First-principles data

With rev-vdW-DF2, we obtain for BF3(ads) on Ir(100) a F–B bond length in the adsorbate of 1.32 Å.